Mg2YNi (Cmcm), (001) surface, 12.3 Å film by r²SCAN -> γ_surf 1.02 J/m²
TaIrSi (Pnma), Sc substituting for Ta, 1 in 8 by TM (remark: doubtful: it includes the strain energy of another functional's geometry) -> substitution energy -0.70 eV
orthorhombic NbNi2 intermetallic (Cmcm, No. 63) by HSEsol -> DOS within ~0.2 eV of EF 0.366 states/eV per atom
rhombohedral LuOBr (lutetium oxide bromide) (R-3m, No. 166), sheet, 1 layer by r²SCAN+D3(BJ) -> effective mass of electrons 0.88 mₑ
monoclinic WCr5 intermetallic (C2/m, No. 12), (110) surface, 11.0 Å film by HSE12s (remark: doubtful: it includes the strain energy of another functional's geometry) -> γ_surf 4.03 J/m²
cubic SnAu intermetallic (Pm-3m, No. 221), (110) surface, 9.9 Å film by HSE06 -> DOS within ~0.2 eV of EF 0.332 states/eV per atom
monoclinic TiC2O6 (P21/c, No. 14), Bi_Ti center, 1 in 4 by r²SCAN -> theoretical largest energy gap near the Fermi level 1.568 eV, theoretical E_gap (HOMO-LUMO) 0.357 eV
tetragonal ScRhGaAl4 intermetallic (P4/mmm, No. 123), Cd_Al center, 1 in 16 by PBEsol -> substitution energy 0.73 eV
tetragonal calcium rhodium nitride CaRhN (P4/mmm, No. 123), C_N center, 1 in 8 by r²SCAN+rVV10 -> substitution energy 1.79 eV
monoclinic Ba3Ga2 intermetallic (C2/c, No. 15), (110) surface, 6.1 Å film by rev-vdW-DF2 -> electron work function 2.16 eV
tetragonal ZrMo2Ga4 intermetallic (I4/mmm, No. 139) by r²SCAN -> elastic stiffness c33 321.7 GPa, elastic stiffness c44 47.85 GPa, Poisson's ratio νH in the Hill approximation 0.295, polycrystalline P-wave velocity 5.673 km s⁻¹, polycrystalline transverse sound velocity 3.058 km s⁻¹, θD from elastic constants 402.7 K
triclinic copper lead fluoride CuPbF6 (P-1, No. 2) by PBEsol+DMFT -> maximum long-time d-shell magnetic moment in the paramagnetic phase 0.962 Bohr magnetons, maximum instantaneous local moment of a d shell 0.989 Bohr magnetons
tetragonal Ir4NiCuGa2 intermetallic (P4/mmm, No. 123), v_Cu (q = 0) center, 32-atom cell, from the pure elements by MACE-MPA-0 (machine-learned potential) -> defect formation enthalpy ΔHf 0.87 eV
monoclinic rubidium platinum arsenide Rb2PtAs2 (C2/c, No. 15) by HSE06 -> unit-cell parameter a 6.787 Å, lattice parameter b 14.58 Å, c-axis length 6.374 Å
monoclinic zirconium palladium germanide ZrPdGe (010) surface (P21/m, No. 11), 5.9 Å film by r²SCAN+SOC -> electron work function 4.24 eV
monoclinic lithium nickel oxide Li2NiO3 (C2/m, No. 12), Co_Ni center, 1 in 12 by r²SCAN -> net spin magnetization integrated over the cell 1 Bohr magnetons, maximum spin magnetic moment on a single atom 0.822 Bohr magnetons
monoclinic potassium thallium bromide KTl2Br3 (C2/m, No. 12), Te_Br center (site 2 of 2), 1 in 15 by AM05 -> theoretical largest energy gap near the Fermi level 2.283 eV, theoretical E_gap (HOMO-LUMO) 0.215 eV
tetragonal W2Co intermetallic (I4/mcm, No. 140), (101) surface, 5.5 Å film by AM05 (remark: doubtful: it includes the strain energy of another functional's geometry) -> γ_surf 4.00 J/m²
tetragonal sodium tantalum nitride NaTaN2 (110) surface (I-42d, No. 122), 7.5 Å film by HSE06 -> ionization potential (IP) 4.38 eV
BaPbZr2O6 (Cm), S substituting for O (site 4 of 4), 1 in 18 by LDA -> theoretical largest energy gap near the Fermi level 2.993 eV, theoretical E_gap (HOMO-LUMO) 2.993 eV
monoclinic Y6P5As (010) surface (C2/m, No. 12), 17.9 Å film by r²SCAN -> electron work function 3.80 eV
monoclinic iron rhodium sulfide FeRhS4 (010) surface (P21/c, No. 14), 11.0 Å film by r²SCAN+rVV10 -> magnetic moment per atom 0.17 μ_B/atom
monoclinic ScGeTe3 (P21/m, No. 11), sheet, 1 layer by r²SCAN+rVV10 -> enthalpy of formation -0.63 eV atom⁻¹
monoclinic Co3CuAl4 intermetallic (P2/m, No. 10) by PBEsol -> DOS within ~0.4 eV of EF 0.556 states/eV per atom